First-principles data

With r2SCAN+U shifted to the HSE06 gap, we obtain for Ba2TiVO6 (I4/mmm) a refractive index at long wavelengths of 2.32, an electronic permittivity of 5.38, a refractive index at 589 nm of 2.43, a birefringence at long wavelengths of 0.071, a birefringence at 589 nm of 0.090 and an onset of direct absorption at 1 per μm of 3.20 eV.

With r2SCAN+rVV10 shifted to the HSE06 gap, we obtain for CsK2TlBr6 (R3) a refractive index at long wavelengths of 1.78, an electronic permittivity of 3.17, a refractive index at 589 nm of 1.86, a birefringence at long wavelengths of 0.004, a birefringence at 589 nm of 0.011 and a Abbe number of 9.8.

With r2SCAN shifted to the HSE06 gap, we obtain for Ag2CdSiO4 (I-4) a refractive index at long wavelengths of 2.01, an electronic permittivity of 4.06, a refractive index at 589 nm of 2.10, a birefringence at long wavelengths of 0.019, a birefringence at 589 nm of 0.020 and an onset of direct absorption at 1 per μm of 2.84 eV.

With r2SCAN+U shifted to the HSE06 gap, we obtain for MgAm2VO6 (C2/m) a refractive index at long wavelengths of 2.41, an electronic permittivity of 5.82, a refractive index at 589 nm of 2.74, a birefringence at long wavelengths of 0.214, a birefringence at 589 nm of 0.384 and an onset of direct absorption at 1 per μm of 2.48 eV.

With r2SCAN+rVV10 shifted to the HSE06 gap, we obtain for C20H32CoN6O12 (P-1) a refractive index at long wavelengths of 1.74, an electronic permittivity of 3.03, a refractive index at 589 nm of 1.81, a birefringence at long wavelengths of 0.447, a birefringence at 589 nm of 0.554 and a Abbe number of 9.2.

Calculations on KCl5 (Cm) with r2SCAN+rVV10 shifted to the HSE06 gap yield a refractive index at long wavelengths of 1.84, an electronic permittivity of 3.39, a refractive index at 589 nm of 1.92, a birefringence at long wavelengths of 0.599, a birefringence at 589 nm of 0.709 and a Abbe number of 15.

With r2SCAN+rVV10 shifted to the HSE06 gap, we obtain for Li3SbSe4 (I-42m) a refractive index at long wavelengths of 2.32, an electronic permittivity of 5.39, a refractive index at 589 nm of 2.55, a birefringence at long wavelengths of 0.055, a birefringence at 589 nm of 0.092 and an onset of direct absorption at 1 per μm of 2.55 eV.

Calculations on SrTi4(PO4)6 (R-3) with r2SCAN shifted to the HSE06 gap yield a refractive index at long wavelengths of 1.82, an electronic permittivity of 3.30, a refractive index at 589 nm of 1.86, a birefringence at long wavelengths of 0.011, a birefringence at 589 nm of 0.010 and a Abbe number of 24.

With r2SCAN+rVV10 shifted to the HSE06 gap, we obtain for PuO2(IO3)2 (P21/c) a refractive index at long wavelengths of 2.03, an electronic permittivity of 4.13, a refractive index at 589 nm of 2.09, a birefringence at long wavelengths of 0.151, a birefringence at 589 nm of 0.176 and a Abbe number of 22.

With r2SCAN+U shifted to the HSE06 gap, we obtain for CeYAl2O6 (Imm2) a refractive index at long wavelengths of 1.94, an electronic permittivity of 3.76, a refractive index at 589 nm of 1.96, a birefringence at long wavelengths of 0.036, a birefringence at 589 nm of 0.037 and a Abbe number of 54.

Calculations on Mg2CdSeS2 (Cmc21) with r2SCAN+rVV10 shifted to the HSE06 gap yield a refractive index at long wavelengths of 2.12, an electronic permittivity of 4.51, a refractive index at 589 nm of 2.21, a birefringence at long wavelengths of 0.015, a birefringence at 589 nm of 0.021 and a Abbe number of 17.

Calculations on Na2MgSn2S6 (C2/m) with r2SCAN shifted to the HSE06 gap yield a refractive index at long wavelengths of 2.32, an electronic permittivity of 5.37, a refractive index at 589 nm of 2.45, a birefringence at long wavelengths of 0.148, a birefringence at 589 nm of 0.193 and a Abbe number of 13.

With r2SCAN+rVV10 shifted to the HSE06 gap, we obtain for K2InNpCl6 (C2/m) a refractive index at long wavelengths of 1.70, an electronic permittivity of 2.88, a refractive index at 589 nm of 1.73, a birefringence at long wavelengths of 0.021, a birefringence at 589 nm of 0.026 and a Abbe number of 30.

Calculations on Ba2SiSe2S2 (P21/m) with r2SCAN+rVV10 shifted to the HSE06 gap yield a refractive index at long wavelengths of 2.23, an electronic permittivity of 4.99, a refractive index at 589 nm of 2.33, a birefringence at long wavelengths of 0.079, a birefringence at 589 nm of 0.092 and a Abbe number of 19.

Calculations on K2PbUSe4 (P2/m) with r2SCAN+rVV10 shifted to the HSE06 gap yield a refractive index at long wavelengths of 2.38, an electronic permittivity of 5.66, a refractive index at 589 nm of 2.55, a birefringence at long wavelengths of 0.232, a birefringence at 589 nm of 0.327 and an onset of direct absorption at 1 per μm of 2.47 eV.

With r2SCAN+rVV10 shifted to the HSE06 gap, we obtain for C2H6NaO3PSe (P21/c) a refractive index at long wavelengths of 1.67, an electronic permittivity of 2.77, a refractive index at 589 nm of 1.69, a birefringence at long wavelengths of 0.102, a birefringence at 589 nm of 0.113 and a Abbe number of 43.